Computed values

Compound  Space group  Functional  Remark  Result
CoGaAlO4  P4_1, no. 76  r²SCAN+U  -  11 component of the elastic stiffness tensor in Voigt notation 371 GPa; 12 component of the elastic stiffness tensor in Voigt notation 117 GPa; 13 component of the elastic stiffness tensor in Voigt notation 165 GPa; 33 component of the elastic stiffness tensor in Voigt notation 295 GPa; 44 component of the elastic stiffness tensor in Voigt notation 128 GPa; 66 component of the elastic stiffness tensor in Voigt notation 77.0 GPa
Zr2NiGeSi  C2/m, no. 12  DFT-r2SCAN  -  46 component of the elastic stiffness tensor in Voigt notation 5.5 GPa
LuPb3  Pm-3m, no. 221  DFT-r2SCAN  elastically unstable  11 component of the elastic stiffness tensor in Voigt notation 51.0 GPa; 12 component of the elastic stiffness tensor in Voigt notation 57.8 GPa; 44 component of the elastic stiffness tensor in Voigt notation 15.3 GPa
ZnGa3ON3  P1, no. 1  DFT-r2SCAN  -  11 component of the elastic stiffness tensor in Voigt notation 310 GPa; 12 component of the elastic stiffness tensor in Voigt notation 135 GPa; 13 component of the elastic stiffness tensor in Voigt notation 90.4 GPa; 22 component of the elastic stiffness tensor in Voigt notation 309 GPa; 23 component of the elastic stiffness tensor in Voigt notation 91.0 GPa; 33 component of the elastic stiffness tensor in Voigt notation 278 GPa
C8H7BaNO5  P-1, no. 2  r²SCAN+rVV10  -  24 component of the elastic stiffness tensor in Voigt notation -5.6 GPa; 25 component of the elastic stiffness tensor in Voigt notation 5.9 GPa; 26 component of the elastic stiffness tensor in Voigt notation -13.4 GPa; 34 component of the elastic stiffness tensor in Voigt notation 2.5 GPa; 35 component of the elastic stiffness tensor in Voigt notation 18.4 GPa; 36 component of the elastic stiffness tensor in Voigt notation -3.7 GPa
ScTa4C5  R-3m  DFT-r2SCAN  -  11 component of the elastic stiffness tensor in Voigt notation 585 GPa; 12 component of the elastic stiffness tensor in Voigt notation 150 GPa; 13 component of the elastic stiffness tensor in Voigt notation 165 GPa; 33 component of the elastic stiffness tensor in Voigt notation 550 GPa; 44 component of the elastic stiffness tensor in Voigt notation 231 GPa; 14 component of the elastic stiffness tensor in Voigt notation 32.2 GPa
PtSO4 (platinum(II) sulfate)  P4_2/m, no. 84  DFT-r2SCAN  -  16 component of the elastic stiffness tensor in Voigt notation 7.4 GPa
Rb2Cu2ThTe4  C2/m, no. 12  r²SCAN+rVV10  -  44 component of the elastic stiffness tensor in Voigt notation 13.2 GPa; 55 component of the elastic stiffness tensor in Voigt notation 16.6 GPa; 66 component of the elastic stiffness tensor in Voigt notation 13.7 GPa; 15 component of the elastic stiffness tensor in Voigt notation 0.4 GPa; 25 component of the elastic stiffness tensor in Voigt notation -0.5 GPa; 35 component of the elastic stiffness tensor in Voigt notation 3.3 GPa
YMg2Zn2  I4/mmm, no. 139  DFT-r2SCAN  elastically unstable  11 component of the elastic stiffness tensor in Voigt notation 53.1 GPa; 12 component of the elastic stiffness tensor in Voigt notation 73.4 GPa; 13 component of the elastic stiffness tensor in Voigt notation 45.9 GPa; 33 component of the elastic stiffness tensor in Voigt notation 96.5 GPa; 44 component of the elastic stiffness tensor in Voigt notation 41.0 GPa; 66 component of the elastic stiffness tensor in Voigt notation 52.4 GPa
Ba9La2S12  C2/m, no. 12  r²SCAN+rVV10  -  11 component of the elastic stiffness tensor in Voigt notation 75.2 GPa; 12 component of the elastic stiffness tensor in Voigt notation 27.3 GPa; 13 component of the elastic stiffness tensor in Voigt notation 33.5 GPa; 22 component of the elastic stiffness tensor in Voigt notation 75.2 GPa; 23 component of the elastic stiffness tensor in Voigt notation 33.5 GPa; 33 component of the elastic stiffness tensor in Voigt notation 72.2 GPa
C9H12O3S  P2_1, no. 4  r²SCAN+rVV10  -  46 component of the elastic stiffness tensor in Voigt notation -2.8 GPa
Hf9Ni11  I4/m, no. 87  DFT-r2SCAN  elastically unstable  16 component of the elastic stiffness tensor in Voigt notation -26.2 GPa
SrGe2O5  C2/c, no. 15  DFT-r2SCAN  elastically unstable  46 component of the elastic stiffness tensor in Voigt notation 16.1 GPa
Li3Sr3Ni4N4  Immm  DFT-r2SCAN  -  44 component of the elastic stiffness tensor in Voigt notation 18.2 GPa; 55 component of the elastic stiffness tensor in Voigt notation 20.8 GPa; 66 component of the elastic stiffness tensor in Voigt notation 22.5 GPa
Sc2PdAu  Fm-3m, no. 225  DFT-r2SCAN  -  11 component of the elastic stiffness tensor in Voigt notation 159 GPa; 12 component of the elastic stiffness tensor in Voigt notation 100 GPa; 44 component of the elastic stiffness tensor in Voigt notation 41.8 GPa
C6H6N2O2  P2_1/c, no. 14  r²SCAN+rVV10  -  44 component of the elastic stiffness tensor in Voigt notation 7.5 GPa; 55 component of the elastic stiffness tensor in Voigt notation 11.7 GPa; 66 component of the elastic stiffness tensor in Voigt notation 18.9 GPa; 15 component of the elastic stiffness tensor in Voigt notation -2.5 GPa; 25 component of the elastic stiffness tensor in Voigt notation 0.3 GPa; 35 component of the elastic stiffness tensor in Voigt notation -14.4 GPa
Ba2Ir2Sn  C2/c, no. 15  DFT-r2SCAN  -  11 component of the elastic stiffness tensor in Voigt notation 112 GPa; 12 component of the elastic stiffness tensor in Voigt notation 49.2 GPa; 13 component of the elastic stiffness tensor in Voigt notation 57.7 GPa; 22 component of the elastic stiffness tensor in Voigt notation 81.9 GPa; 23 component of the elastic stiffness tensor in Voigt notation 50.0 GPa; 33 component of the elastic stiffness tensor in Voigt notation 111 GPa
CrON  C2/m, no. 12  DFT-r2SCAN  -  11 component of the elastic stiffness tensor in Voigt notation 555 GPa; 12 component of the elastic stiffness tensor in Voigt notation 145 GPa; 13 component of the elastic stiffness tensor in Voigt notation 199 GPa; 22 component of the elastic stiffness tensor in Voigt notation 319 GPa; 23 component of the elastic stiffness tensor in Voigt notation 177 GPa; 33 component of the elastic stiffness tensor in Voigt notation 484 GPa
BaCaP4O12  P2_1/c, no. 14  DFT-r2SCAN  -  46 component of the elastic stiffness tensor in Voigt notation 9.3 GPa
Co2Si-type distrontium germanide  -  DFT-r2SCAN  -  44 component of the elastic stiffness tensor in Voigt notation 15.3 GPa; 55 component of the elastic stiffness tensor in Voigt notation 17.0 GPa; 66 component of the elastic stiffness tensor in Voigt notation 26.8 GPa
RuAl12  Im-3, no. 204  DFT-r2SCAN  -  11 component of the elastic stiffness tensor in Voigt notation 182 GPa; 12 component of the elastic stiffness tensor in Voigt notation 60.9 GPa; 44 component of the elastic stiffness tensor in Voigt notation 75.5 GPa
Ca2AgCuF8  P-1, no. 2  DFT-r2SCAN  -  24 component of the elastic stiffness tensor in Voigt notation -17.4 GPa; 25 component of the elastic stiffness tensor in Voigt notation 3.0 GPa; 26 component of the elastic stiffness tensor in Voigt notation -11.9 GPa; 34 component of the elastic stiffness tensor in Voigt notation -4.2 GPa; 35 component of the elastic stiffness tensor in Voigt notation -1.1 GPa; 36 component of the elastic stiffness tensor in Voigt notation -2.9 GPa
SrZnOTe  Pnma, no. 62  DFT-r2SCAN  -  11 component of the elastic stiffness tensor in Voigt notation 143 GPa; 12 component of the elastic stiffness tensor in Voigt notation 20.2 GPa; 13 component of the elastic stiffness tensor in Voigt notation 27.6 GPa; 22 component of the elastic stiffness tensor in Voigt notation 95.0 GPa; 23 component of the elastic stiffness tensor in Voigt notation 44.6 GPa; 33 component of the elastic stiffness tensor in Voigt notation 59.8 GPa
MnGe2O6  C2/c, no. 15  r²SCAN+U  -  11 component of the elastic stiffness tensor in Voigt notation 194 GPa; 12 component of the elastic stiffness tensor in Voigt notation 80.2 GPa; 13 component of the elastic stiffness tensor in Voigt notation 82.5 GPa; 22 component of the elastic stiffness tensor in Voigt notation 179 GPa; 23 component of the elastic stiffness tensor in Voigt notation 63.4 GPa; 33 component of the elastic stiffness tensor in Voigt notation 195 GPa